Calculated properties

According to PET-OMat-S (machine-learned potential), a neutral Si vacancy (next to 4 Si) in SnSi3 (space group P-4m2) (32-atom cell, Si-rich) has a ΔE_f of 2.8 eV.
In experiments on undoped ZnS (zincblende, F-43m), the band gap is 3.54 eV (300 K, direct). At the HSE06@PBE level, a cadmium-on-zinc substitution (CdZn) (site 3 of 6) in monoclinic ZnS (space group Cm, no. 8) (on 1 of 18 sublattice sites) shows a calculated largest E_g near the Fermi energy of 3.048 eV and a calculated E_LUMO − E_HOMO of 3.048 eV.
At the MACE-MPA-0+D3(BJ) (machine-learned potential) level, Ga4SbAs3 (space group P-43m) shows a formation enthalpy of -0.2 eV atom⁻¹.
According to DFT (PBEsol), a (100)-oriented surface of theta-Al2O3 (17.2-Å-thick slab) has an average nearest-neighbor distance ⟨d_NN⟩ of 1.790 Å, a distance between the top and bottom atomic planes of the slab of 15.35 Å and a shortest nearest-neighbor distance of 1.752 Å.